Calculated properties

MgAg6Ga5 (space group C2/m) was studied in r²SCAN, where its orbital-resolved DOS at E_F for Ag 4d (eV⁻¹ per Ag atom) equals 0.061, its orbital-resolved DOS at E_F for Ga 4s (eV⁻¹ per Ga atom) equals 0.13 and its orbital-resolved DOS at E_F for Ga 4p (eV⁻¹ per Ga atom) equals 0.38. Within r²SCAN, L12 CoNi3 is found to have an orbital-resolved DOS at E_F for Co 3d (eV⁻¹ per Co atom) of 1.77 and an orbital-resolved DOS at E_F for Ni 3d (eV⁻¹ per Ni atom) of 0.97. Within r2SCAN+rVV10, Co2AuTa4Se12 (space group C2/m) is found to have an orbital-resolved DOS at E_F for Co 3d (eV⁻¹ per Co atom) of 0.33, an orbital-resolved DOS at E_F for Au 5d (eV⁻¹ per Au atom) of 0.28, an orbital-resolved DOS at E_F for Ta 5d (eV⁻¹ per Ta atom) of 0.33 and an orbital-resolved DOS at E_F for Se 4p (eV⁻¹ per Se atom) of 0.14. SrBiF6 (space group R-3m) was studied in r2SCAN+rVV10, where its orbital-resolved DOS at E_F for Sr 4d (eV⁻¹ per Sr atom) equals 0.018, its orbital-resolved DOS at E_F for Bi 6s (eV⁻¹ per Bi atom) equals 0.37, its orbital-resolved DOS at E_F for Bi 6p (eV⁻¹ per Bi atom) equals 0.003 and its orbital-resolved DOS at E_F for F 2p (eV⁻¹ per F atom) equals 0.13. Within r²SCAN, Mg2In5Bi (space group Pbam) is found to have an orbital-resolved DOS at E_F for In 5s (eV⁻¹ per In atom) of 0.14, an orbital-resolved DOS at E_F for In 5p (eV⁻¹ per In atom) of 0.35, an orbital-resolved DOS at E_F for Bi 6s (eV⁻¹ per Bi atom) of 0.041 and an orbital-resolved DOS at E_F for Bi 6p (eV⁻¹ per Bi atom) of 0.48. fcc Pr (space group Fm-3m) was studied in r²SCAN, where its orbital-resolved DOS at E_F for Pr 5d (eV⁻¹ per Pr atom) equals 1.27. Chevrel-type CdMo6S8 was studied in r²SCAN, where its orbital-resolved DOS at E_F for Cd 4d (eV⁻¹ per Cd atom) equals 0.011, its orbital-resolved DOS at E_F for Mo 4d (eV⁻¹ per Mo atom) equals 1.02 and its orbital-resolved DOS at E_F for S 3p (eV⁻¹ per S atom) equals 0.32. Pd13In3 (space group Amm2) was studied in r²SCAN, where its orbital-resolved DOS at E_F for Pd 4d (eV⁻¹ per Pd atom) equals 0.52, its orbital-resolved DOS at E_F for In 5s (eV⁻¹ per In atom) equals 0.11 and its orbital-resolved DOS at E_F for In 5p (eV⁻¹ per In atom) equals 0.22. MnRh4AuGa2 (space group P4/mmm) was studied in r²SCAN, where its orbital-resolved DOS at E_F for Mn 3d (eV⁻¹ per Mn atom) equals 0.29, its orbital-resolved DOS at E_F for Rh 4d (eV⁻¹ per Rh atom) equals 0.86, its orbital-resolved DOS at E_F for Au 5d (eV⁻¹ per Au atom) equals 0.49, its orbital-resolved DOS at E_F for Ga 4s (eV⁻¹ per Ga atom) equals 0.021 and its orbital-resolved DOS at E_F for Ga 4p (eV⁻¹ per Ga atom) equals 0.14. Within r²SCAN, Pd4CuGaAs (space group P4/mmm) is found to have an orbital-resolved DOS at E_F for Pd 4d (eV⁻¹ per Pd atom) of 0.27, an orbital-resolved DOS at E_F for Cu 3d (eV⁻¹ per Cu atom) of 0.11, an orbital-resolved DOS at E_F for Ga 4s (eV⁻¹ per Ga atom) of 0.049, an orbital-resolved DOS at E_F for Ga 4p (eV⁻¹ per Ga atom) of 0.52, an orbital-resolved DOS at E_F for As 4s (eV⁻¹ per As atom) of 0.079 and an orbital-resolved DOS at E_F for As 4p (eV⁻¹ per As atom) of 0.49. Within r²SCAN, SrAg9Zn2 (space group I4_1/amd) is found to have an orbital-resolved DOS at E_F for Sr 4d (eV⁻¹ per Sr atom) of 0.51, an orbital-resolved DOS at E_F for Ag 4d (eV⁻¹ per Ag atom) of 0.035 and an orbital-resolved DOS at E_F for Zn 3d (eV⁻¹ per Zn atom) of 0.004. Li3Hg (space group Fm-3m) was studied in r²SCAN, where its orbital-resolved DOS at E_F for Hg 5d (eV⁻¹ per Hg atom) equals 0.011. Within r²SCAN, Fe3PdPt12 (space group P4/mmm) is found to have an orbital-resolved DOS at E_F for Fe 3d (eV⁻¹ per Fe atom) of 0.39, an orbital-resolved DOS at E_F for Pd 4d (eV⁻¹ per Pd atom) of 0.63 and an orbital-resolved DOS at E_F for Pt 5d (eV⁻¹ per Pt atom) of 0.67. Within r²SCAN, Sr2ZnIn8 (space group P4/mmm) is found to have an orbital-resolved DOS at E_F for Sr 4d (eV⁻¹ per Sr atom) of 0.46, an orbital-resolved DOS at E_F for Zn 3d (eV⁻¹ per Zn atom) of 0.014, an orbital-resolved DOS at E_F for In 5s (eV⁻¹ per In atom) of 0.10 and an orbital-resolved DOS at E_F for In 5p (eV⁻¹ per In atom) of 0.37. Mn2Co3Zn3 (space group Pmmm) was studied in r²SCAN, where its orbital-resolved DOS at E_F for Mn 3d (eV⁻¹ per Mn atom) equals 0.24, its orbital-resolved DOS at E_F for Co 3d (eV⁻¹ per Co atom) equals 0.31 and its orbital-resolved DOS at E_F for Zn 3d (eV⁻¹ per Zn atom) equals 0.008. Ca2Pt2Zn (space group C2/c) was studied in r²SCAN, where its orbital-resolved DOS at E_F for Ca 3d (eV⁻¹ per Ca atom) equals 0.24, its orbital-resolved DOS at E_F for Pt 5d (eV⁻¹ per Pt atom) equals 0.14 and its orbital-resolved DOS at E_F for Zn 3d (eV⁻¹ per Zn atom) equals 0.009.